{"formula": "(100) face of Si0.5Ge0.5, 2×1 reconstructed and covered with one hydrogen per dimer atom, after gaining 4.9 HCl units per square nanometer", "case": "recoil ejection of SiCl3 from the surface, COM kick to SiCl3 along the outward normal, E_recoil = 3.918 eV, 1 Si-Ge bond to slab, group's Si at depth 1.18 Å from topmost atom, A_cell = 1.22 nm², T = 0 K, one run", "xc": "r2SCAN molecular dynamics", "kinetic energy of the SiCl3 along the normal (at 22.79 fs) [eV]": 3.26, "kinetic energy of the SiCl3 along the normal (at 46.99 fs) [eV]": 2.32, "kinetic energy of the SiCl3 along the normal (at 77.79 fs) [eV]": 1.39, "kinetic energy of the SiCl3 along the normal (at 121.79 fs) [eV]": 0.56, "kinetic energy of the SiCl3 along the normal (at 200.99 fs) [eV]": 0.14}